{"compound": "gaseous S(OEt)2⁺", "system": "doublet, cation of: diethoxosulfur", "method": "ωB97X-D3(BJ)", "Hirshfeld charge on the S atom [e]": 0.52, "Hirshfeld charge on each ethoxo ligand [e]": 0.24, "Hirshfeld spin population on the S atom": 0.61, "lowest Hirshfeld spin population on one ethoxo ligand": 0.17, "highest Hirshfeld spin population on one ethoxo ligand": 0.21}
{"compound": "amorphous Al₂O₃ with 7.2 OH/nm²", "system": "band of the O-H stretch of OH bonded to Al and Hf (one mode per cell) at the reacting site after the step O-H* + HfCl4 → O-HfCl3* + HCl, 1.1 nm² per periodic cell", "method": "PBEsol", "remark": "one small patch, and a learned potential made the glass; other bonds also changed, which the equation doesn't show; the product may have lower forms", "mean length of the stretching bonds [Å]": 0.970}
{"compound": "adsorbed Si₂H₆ reacting with adsorbed I to give adsorbed SiH₃SiH₂ plus adsorbed HI on the Si-terminated (101̄2) surface of NbSi₂ precovered with 5.2 I per nm²", "system": "slab cell with a surface area of 1.53 nm²", "method": "RPBE//rev-vdW-DF2", "remark": "the barrier may be too high, as the path starts above the reactants' lowest state; the layer rearranges into a higher form than its reference, and a lower one may exist; it binds differently on the clean surface; the clean surface's value is doubtful", "energy of the transition state less that on the clean surface, both relative to the gas [eV]": 3.15}
{"compound": "baddeleyite-type hafnium(IV) oxide", "system": "N(O)-Ta(Hf) associate, at the O site with 3 Hf neighbors (average distance 2.08 Å), spin moment 1 μB in the +3 charge state and 0 μB in the +2 charge state, with the +3 charge state in a metastable structure", "method": "r2SCAN + one-dimensional multiphonon theory with HSE06 coupling", "remark": "one charge is never the lowest (negative U); the pair isn't bound at some charges; the host also self-traps holes; from an extrapolated curve; the repulsion is overstated; such values missed their lab check badly, and real capture can be far faster", "direct multiphonon capture cross-section at 300 K (hole capture at charge +2) [cm²]": 3.5e-21}
{"compound": "MgO(100) surface without adsorbates", "system": "one impact of a neutral 35 eV Ar atom, incident along the normal, aimed at a point 0.1 Å from the middle of the widest gap between the top atoms, on a line that passes 1.40 Å from O at the top and 1.45 Å from Mg at the top, slab at 0 K", "method": "r2SCAN molecular dynamics", "remark": "not checked against measurements; the total energy wasn't well conserved; one trajectory, not a mean", "kinetic energy of the reflected Ar [eV]": 7.28, "share of its energy that the reflected Ar keeps [%]": 20.8}
{"compound": "the reaction Ti(CH2)Cl3* → TiCl3* + CH2* on Si/Ti-terminated Ti5Si3(0001)", "method": "harmonic transition-state theory on r2SCAN+rVV10//rev-vdW-DF2", "remark": "the same calculation in rev-vdW-DF2 missed its lab check on barriers; run without spin, with rev-vdW-DF2's change with spin added; the program warned about an electronic state", "log10 of the forward rate constant in s⁻¹ (200 °C)": 11.5, "log10 of the forward rate constant in s⁻¹ (300 °C)": 11.9, "log10 of the forward rate constant in s⁻¹ (400 °C)": 12.1, "log10 of the backward rate constant in s⁻¹ (300 °C, per site at unit coverages)": -1.3}
{"compound": "CO adsorbed on Co(0001) precovered with 1 ML H in fcc hollows", "system": "1.19 intact molecules per nm²", "method": "rev-vdW-DF2", "shortest bond from adsorbate C to surface Co [Å]": 1.97}
{"compound": "amorphous In-Zn-O with In:Zn = 2:1", "system": "O atom (bonded to 4 In at 2.19 to 2.28 Å), quenched sample no. 6, free of defects", "method": "r²SCAN", "remark": "such values missed their lab check; a learned potential made the glass", "quadrupole coupling C_Q of ¹⁷O [MHz]": 1.72, "field-gradient asymmetry η": 0.87}
{"compound": "tetragonal iridium(IV) oxide", "space_group": "P4₂/mnm, no. 136", "system": "point defect Ag(O), rich limits from the elemental reference phases or the onset of spontaneous vacancy formation, neglecting secondary compound phases", "method": "PBEsol on r2SCAN geometries", "remark": "not checked against measurements", "solution energy (Ir-rich, Ag from bulk Ag) [eV]": 5.51, "solution energy (O-rich, Ag from bulk Ag) [eV]": 6.84}
{"compound": "clean Ge(001)-2×1", "system": "band of the antisymmetric Si-Cl stretch of Cl bonded to Si (mixed with the bend of GeH bonded to three Ge; 2 modes per cell) at the reacting site after the step SiH2Cl2(g) → SiHCl2* + H* (at the two atoms of one dimer (bare Ge and bare Ge)), 2.6 nm² cell", "method": "r2SCAN+rVV10", "remark": "the product may have lower forms", "mean length of the stretching bonds [Å]": 2.055, "Cartesian force constant between the bond's two atoms (along the bond) [eV/Å²]": 14.5, "share of the named motion in the band [%]": 50}
{"compound": "zinc blende Ge₀.₅Si₀.₅", "system": "point defect Re(Si)", "method": "DD-RSH-CAM", "remark": "unreliable, as a larger cell changes the relaxation energy greatly", "relaxation energy (electron capture at charge 0) [eV]": 0.11}
{"compound": "otherwise uncovered (101̄0) surface of InN", "system": "reaction CH3* + H* → CH4(g) (recombinative desorption) at two bonded surface atoms (In-CH3 and N-H), in-plane supercell area 1.61 nm²", "method": "rev-vdW-DF2//r2SCAN+rVV10", "remark": "not checked against measurements", "reaction energy (to the separated products) [eV]": 1.42, "reaction energy (to the adsorbed products, before desorption) [eV]": 1.24, "desorption energy of the gaseous product [eV]": 0.18}
{"compound": "Na substituting for Ti in amorphous Ru₅₀Ti₅₀", "system": "averaged over sites", "method": "r²SCAN", "remark": "not checked against measurements; a learned potential made the glass; other atoms move most in some hops; some hops don't start from their lowest state; only 1 site gave a value; sites were chosen for an easy hop of the host's atom", "barrier to hop into a neighbouring Ti vacancy [eV]": 0.05}
{"compound": "bixbyite diindium trioxide", "system": "Mo(In)-Si(In) associate, charge +2, spin 1, on the In site with 6 O at a mean 2.19 Å and the In site with 6 O at a mean 2.19 Å, about C1 symmetry", "method": "r2SCAN on HSE06 geometries", "net spin on all the In atoms [electrons]": 0.08, "net spin on all the Mo atoms [electrons]": 1.55, "net spin on all the O atoms [electrons]": 0.37, "net spin on all the Si atoms [electrons]": 0.00}
{"compound": "amorphous Ga-Zn-O with Ga:Zn = 1:1", "system": "Zn atom (bonded to 3 O and 1 H; to 4 O without the defect; 1.67 Å from the defect) at an O vacancy holding one H (charge +1; as H on metal; the missing O was bonded to 1 Ga and 2 Zn; nearest metals Zn at 1.7 Å, Zn at 2.0 Å, Ga at 2.9 Å, Ga at 3.0 Å and Ga at 3.4 Å)", "method": "r²SCAN", "remark": "such values missed their lab check; a learned potential made the glass", "quadrupole coupling C_Q of ⁶⁷Zn [MHz]": 25.9, "field-gradient asymmetry η": 0.43}
{"compound": "FE PbZr₀.₅Ti₀.₅O₃ (tetragonal, P4mm, (001) orientation) between the Co-terminated faces of two CoAl(001) electrodes shorted together", "system": "17 cation planes thick, ending in (Zr,Ti)O2, ordered alloy, CsCl-type CoAl strained to fit the film, abrupt single-domain model, planes counted from the interface that the polarization points away from", "method": "r2SCAN+rVV10", "remark": "not checked against measurements", "mean cation Bader charge in cation plane 7 [e]": 2.46, "mean cation Bader charge in cation plane 8 [e]": 1.40, "mean cation Bader charge in cation plane 9 [e]": 2.46, "mean cation Bader charge in cation plane 10 [e]": 1.40, "mean cation Bader charge in cation plane 11 [e]": 2.46, "mean cation Bader charge in cation plane 12 [e]": 1.40}
{"compound": "α-quartz SiO₂(0001) with 9.7 geminal silanols per nm²", "system": "one impact of a neutral 25 eV Ar atom, incident along the normal, aimed at a point 0.1 Å from the highest Si atom, on a line that passes 1.36 Å from O at the top and 1.42 Å from O 0.2 Å below the top, slab at 0 K, depths below the host's highest atom, negative above it", "method": "r2SCAN molecular dynamics", "remark": "one trajectory, not a mean", "depth of the projectile (at 1.2 fs) [Å]": -3.02, "depth of the projectile (at 7.1 fs) [Å]": -2.37, "depth of the projectile (at 13 fs) [Å]": -1.73, "depth of the projectile (at 20.4 fs) [Å]": -1.01, "depth of the projectile (at 27.6 fs) [Å]": -0.53, "depth of the projectile (at 32.1 fs) [Å]": -0.39}
{"compound": "gas-phase ligand exchange Ga(CH3)3 + Al(N(CH3)2)3 → Ga(N(CH3)2)(CH3)2 + Al(N(CH3)2)2(CH3)", "method": "r2SCAN-D4//ωB97X-D3(BJ)", "remark": "not checked against measurements", "reaction enthalpy at 298 K [kJ/mol]": 10.3}
{"compound": "the gas-phase ion-pair formation e⁻ + Hf(NMe2)(OH)2 → Hf(OH)2⁻ + NMe2⁺ (rearranged) + e⁻", "method": "ωB97M-V//ωB97X-D3(BJ)", "remark": "not checked against measurements", "thermochemical threshold energy at 0 K [eV]": 9.30}
{"compound": "c-elemental silicon", "system": "In(Si)-Coᵢ associate, charge 0, spin 1, about C3v symmetry, nucleus: Si with 4 Si at 2.35 to 2.36 Å, 4.51 Å from the atom with the most spin, mean of 3 alike", "method": "r2SCAN on HSE06 geometries", "net spin on the atom (in its Voronoi cell) [electrons]": 0.006}
{"compound": "beta-trisilicon tetranitride", "system": "Si(N)-Ti(Si) associate, charge 0, spin 1/2, on the N site with 3 Si at a mean 1.73 Å, about Cs symmetry, nucleus: Si with 3 N at 1.78 to 1.79 Å, 2.5 Å from the atom with the most spin", "method": "DD-PBE0 on HSE06 geometries", "remark": "the isotropic part lacks core polarization", "isotropic ²⁹Si hyperfine coupling a [MHz]": 72.8, "axial ²⁹Si hyperfine coupling b (A∥ = a + 2b) [MHz]": 1.83}
{"compound": "the reaction Co(CO)4* → Co(CO)3* + CO* on Co/Si-terminated CoSi(100) precovered with 20.5 Co per nm²", "system": "1.17 nm² cell", "method": "rev-vdW-DF2", "remark": "this method missed its lab check on clean surfaces' barriers", "energy of the transition state relative to the gas-phase reactant [eV]": -4.53}
{"compound": "the reaction MoO2Cl2* → MoO2Cl* + Cl* on Si-terminated Mo3Si(110) precovered with 7.4 CH3 per nm²", "system": "1.35 nm² cell", "method": "optB88-vdW//rev-vdW-DF2", "remark": "the same calculation in rev-vdW-DF2 missed its lab check on clean surfaces' barriers; the surface itself rearranges; the layer rearranges into a higher form than its reference, and a lower one may exist; the layer has a lower arrangement that the search missed; the saddle has no imaginary mode on a rigid slab", "activation barrier from the adsorbed reactant [eV]": 0.75}
{"compound": "monoclinic gallium sesquioxide", "system": "Fe(Ga)-Ge(Ga) associate, global-minimum configuration found for each charge state", "method": "r²SCAN", "remark": "not checked against measurements", "relaxation volume (charge 0) [Å³]": 3.7}